Calculated properties

| compound | system | method | remark | log10 of the reactive uptake coefficient at 300 °C, excluding site blocking by the layer |
|---|---|---|---|---|
| the reaction (CH3)2NNH2* → N(CH3)2* + NH2* on Mo(110) precovered with 10.7 F per nm² | 1.12 nm² cell | harmonic transition-state theory on r²SCAN+rVV10//rev-vdW-DF2 | the same calculation in rev-vdW-DF2 missed its lab check on clean surfaces' barriers; the layer has a lower arrangement that the search missed; the layer rearranges into a higher form than its reference, and a lower one may exist; any barrier to entering the layer is left out; may be too fast, as any rise to the separated fragments isn't counted | 0.0 |